Computed values

compound	space group	system	functional	remark	result
C14 Be₂W	P6₃/mmc	W-site Cr (CrW), sublattice concentration 1/12	hybrid DFT (HSE06)	-	density of states N(E) averaged over approximately E_F ± 0.4 eV 0.181 states/eV per atom
SbTe₅	P2/m	neutral Te antisite on the Sb site (TeSb), cell size N_atoms = 48	MS0	-	density of states N(E) averaged over approximately E_F ± 0.4 eV 0.379 states/eV per atom
gamma2-Mn₅Al₈	R3m	-	r²SCAN+rVV10	-	density of states N(E) averaged over approximately E_F ± 0.4 eV 0.476 states/eV per atom; spin polarisation near the Fermi level -23.84 %; maximum local spin moment 3.363 μB
Ni₇Ag₂	P3̄1m	-	DFT (LDA)	-	density of states N(E) averaged over approximately E_F ± 0.4 eV 1.517 states/eV per atom; spin polarisation near the Fermi level -59.12 %; maximum local spin moment 0.577 μB
ScZrZn₂	P4/mmm	neutral Zn antisite on the Zr site (ZnZr), cell size N_atoms = 32	DFT (LDA)	-	density of states N(E) averaged over approximately E_F ± 0.4 eV 0.803 states/eV per atom
Y₈CTe₃S₃	R3̄m	neutral H interstitial (Hᵢ), cell size N_atoms = 30	DFT (r2SCAN)	-	density of states N(E) averaged over approximately E_F ± 0.4 eV 0.376 states/eV per atom
Cu5AlP	P4/mmm	-	HSE12s	-	density of states N(E) averaged over approximately E_F ± 0.4 eV 0.233 states/eV per atom
HfTiNi2Ge4	P4mm	neutral Hf-on-Ni antisite, 32-atom cell	hybrid DFT (HSE06)	-	density of states N(E) averaged over approximately E_F ± 0.4 eV 0.400 states/eV per atom
W₂AlInO₈	Pmmm	-	DFT (r2SCAN)	-	density of states N(E) averaged over approximately E_F ± 0.4 eV 0.273 states/eV per atom
YRuPO	P4/nmm	neutral O vacancy defect (VO), cell size N_atoms = 32	N12	-	density of states N(E) averaged over approximately E_F ± 0.4 eV 0.281 states/eV per atom
Ti₂VAu	P4/mmm	Au-site Ni (Ni(Au)), sublattice concentration 1/8	DFT-PBEsol	-	density of states N(E) averaged over approximately E_F ± 0.4 eV 1.156 states/eV per atom
manganese monoboride (MnB)	Cmcm	B-site C (CB), with 8.33% carbon	DFT (LDA)	-	density of states N(E) averaged over approximately E_F ± 0.4 eV 0.741 states/eV per atom; spin polarisation near the Fermi level 23.84 %; net spin magnetization integrated over the cell 18.35 μB; maximum local spin moment 1.559 μB
damiaoite (PtIn₂)	-	In-site Si (SiIn), sublattice concentration 1/16	hybrid DFT (HSE06)	-	density of states N(E) averaged over approximately E_F ± 0.4 eV 0.361 states/eV per atom
CoCu2Al3	P3m1	-	DFT (r2SCAN)	-	density of states N(E) averaged over approximately E_F ± 0.4 eV 0.406 states/eV per atom; spin polarisation near the Fermi level -20.73 %; maximum local spin moment 1.047 μB
BaNi3Ge2	P63/mmc	-	vdW-DF	-	density of states N(E) averaged over approximately E_F ± 0.4 eV 0.643 states/eV per atom
B1 scandium phosphide	-	P-site S (SP), sublattice concentration 1/27	r²SCAN+SOC	-	density of states N(E) averaged over approximately E_F ± 0.4 eV 0.116 states/eV per atom
NiCu3	C2/m	neutral He interstitial, 32-atom cell	DFT (r2SCAN)	-	density of states N(E) averaged over approximately E_F ± 0.4 eV 0.439 states/eV per atom
Mg₅Sc₄	I4/mmm	neutral Sc antisite on the Mg site (ScMg) (next to 8 Mg and 4 Sc), cell size N_atoms = 27	DFT (r2SCAN)	doubtful: the average over energy may be far from the value at the Fermi level itself, and can even change the other way	density of states N(E) averaged over approximately E_F ± 0.4 eV 1.004 states/eV per atom
CrIr₇	Fm3̄m	Ir-site Au (AuIr) (next to 12 Ir), sublattice concentration 1/28	OFR2	-	density of states N(E) averaged over approximately E_F ± 0.4 eV 0.821 states/eV per atom; spin polarisation near the Fermi level 15.48 %; maximum local spin moment 2.336 μB
hafnium lead carbide (Hf₂PbC)	P6₃/mmc	-	DFT-PBEsol	-	density of states N(E) averaged over approximately E_F ± 0.4 eV 0.378 states/eV per atom
La₂TiIr₄Ge₃	P4̄m2	neutral Ge vacancy defect (VGe) (4-fold site), cell size N_atoms = 30	r²SCAN+SOC	doubtful: the average over energy may be far from the value at the Fermi level itself, and can even change the other way	density of states N(E) averaged over approximately E_F ± 0.4 eV 0.566 states/eV per atom
PdRhAg	P2/m	-	DFT (r2SCAN)	-	density of states N(E) averaged over approximately E_F ± 0.4 eV 1.228 states/eV per atom
AuSnSb	F4̄3m	Sb-site Ge (GeSb), sublattice concentration 1/8	r²SCAN+SOC	-	density of states N(E) averaged over approximately E_F ± 0.4 eV 0.400 states/eV per atom
Y₆ZnTe₃S₂	C2/m	-	hybrid DFT (HSE06)	-	density of states N(E) averaged over approximately E_F ± 0.4 eV 0.331 states/eV per atom